Calculated properties

Formula, Symmetry, System, Theory, Remark, Result
GaSc₂, "I4/mmm, no. 139", -, GGA-PBEsol, -, mean atomic volume 20.1 A^3/atom
WSTe, "R3m, no. 160", P = 4.5 GPa, HSE06+D3(BJ), -, calculated energy band gap 0.84 eV
CdZn2In2O6, R3m, -, HSE, -, calculated energy band gap 2.06 eV
ZnAg₂, "I4/mmm, no. 139", under biaxial strain of -1.2% in the (100) plane, HSE12s, doubtful, strain energy per atom 1.164 meV per atom